DD-r2SCANH gives trigonal InS$_{3}$Si (space group P-31m) (biaxial ε$_{∥}$ = -1%, (0001) plane) a calculated smallest direct gap of 3.467 eV.

DD-r2SCANH gives monoclinic Al$_{2}$BGaP$_{4}$ (space group Pm) a calculated smallest direct gap of 1.851 eV.

hybrid DFT (HSE06) gives trigonal Al$_{4}$In$_{2}$P$_{3}$Sb$_{3}$ (space group P3m1) (at the lattice parameters of In$_{2}$Ga$_{4}$P$_{3}$Sb$_{3}$) a calculated smallest direct gap of 1.077 eV.

RS-DDH predicts that orthorhombic KNa$_{2}$P (space group Pmmn) (biaxial ε$_{∥}$ = +0.75%, (001) plane) has a calculated smallest direct gap of 1.094 eV.

hybrid DFT (HSE06) predicts that rhombohedral ordered Sn$_{0.5}$Ge$_{0.5}$S$_{0.25}$Te$_{0.75}$ (space group R3m) has a calculated smallest direct gap of 0.817 eV.

B1WC predicts that trigonal BrF$_{2}$Na$_{3}$ (space group P-3m1) has a calculated smallest direct gap of 3.869 eV.

RS-DDH+SOC gives Pb2Sn2HgS5 (space group Cm) a calculated smallest direct gap of 0.771 eV.

rSCAN gives BaSiP2O8 (space group C2/m) (-3% uniaxial strain along [010]) a calculated smallest direct gap of 6.154 eV.

GW (G₀W₀@r2SCAN) gives trigonal C$_{3}$Si$_{2}$Ti (space group P3m1) a calculated smallest direct gap of 2.060 eV.

revM11 predicts that orthorhombic CdSb$_{2}$Sr$_{2}$ (space group Cmc2$_{1}$) (+1% [001] uniaxial strain) has a calculated smallest direct gap of 5.104 eV.

hybrid DFT (HSE06) gives rhombohedral HfO$_{3}$Sn (space group R3m) a calculated smallest direct gap of 3.739 eV.

DFT (r2SCAN) predicts that alpha-O$_{4}$SnW (+1.5% (001) biaxial strain, out-of-plane dimension fixed) (remark: doubtful: two programs disagree under PBEsol) has a calculated smallest direct gap of 1.755 eV. In experiments on unstrained O4SnW (β, P213), the optical gap is 2.91 eV (powder, microcubes).